{"formula": "gallium arsenide", "case": "(110) film, ≈8-Å-thick layer", "xc": "HSE06@PBE", "CBM depth below vacuum [eV]": 3.67}
{"formula": "TiWO5", "sg": "Pmn21", "case": "(100) surface, 3.8 Å film", "xc": "WC", "CBM depth below vacuum [eV]": 4.30}
{"formula": "PbCdSeTe", "sg": "R3m", "case": "(11-20) surface, 6.4 Å film", "xc": "DFT (LDA)", "CBM depth below vacuum [eV]": 3.61}
{"formula": "(001)-oriented perovskite magnesium metagermanate surface", "case": "7.4 Å slab", "xc": "LAK", "CBM depth below vacuum [eV]": 4.49}
{"formula": "ZnTe", "sg": "P6422", "case": "(10-10) surface, 9.9 Å film", "xc": "DFT-PBE", "CBM depth below vacuum [eV]": 3.79, "measured": "ZnTe (cubic, F-43m): electron affinity = 3.53 eV (298 K)"}
{"formula": "(11-20)-oriented MgTiNi2Bi2 surface", "sg": "No. 160", "case": "4.3 Å slab", "xc": "DFT-PBEsol", "CBM depth below vacuum [eV]": 3.90}
{"formula": "Zn2SSe", "sg": "P3m1", "case": "(11-20) surface, 7.9 Å film", "xc": "HSE06@PBE", "CBM depth below vacuum [eV]": 3.42}
{"formula": "lithium fluoride", "case": "(001) film, thickness ~10 Å, Ag replacing the outermost Li atoms", "xc": "DFT (LDA)", "CBM depth below vacuum [eV]": 5.13}
{"formula": "(11-20)-oriented ordered Mg0.5Cd0.5Se surface", "sg": "No. 156", "case": "4.3 Å slab", "xc": "HSE06@PBE", "CBM depth below vacuum [eV]": 3.38}
{"formula": "(100)-oriented In2AlAs2Sb surface", "sg": "No. 44", "case": "6.5 Å slab", "xc": "DFT-PBE", "CBM depth below vacuum [eV]": 4.54}
{"formula": "InGaNAs", "case": "(11-20) film, thickness t ≈ 7 Å (ordered-cell indices)", "xc": "DFT-PBEsol", "CBM depth below vacuum [eV]": 4.36}
{"formula": "ThAgPO", "case": "(100) film, thickness: approx. 8 Å, indexing: ordered cell, substitution: Hf for outermost Th", "xc": "r2SCAN+SOC", "CBM depth below vacuum [eV]": 3.61}
{"formula": "rock-salt ScN", "sg": "Fm-3m", "case": "(110) surface, 16.0 Å film", "xc": "hybrid DFT (HSE06)", "CBM depth below vacuum [eV]": 2.80}
{"formula": "(11-20)-oriented KSn2AsBr2 surface", "sg": "No. 187", "case": "6.3 Å slab", "xc": "SCAN", "CBM depth below vacuum [eV]": 4.19}
{"formula": "(110)-oriented rutile-type zinc fluoride surface", "case": "10.0 Å slab", "xc": "HSE06@PBE", "CBM depth below vacuum [eV]": 4.58}
{"formula": "(11-20)-oriented CaBe2CS surface", "sg": "No. 156", "case": "5.1 Å slab", "xc": "DFT-PBEsol", "CBM depth below vacuum [eV]": 2.15}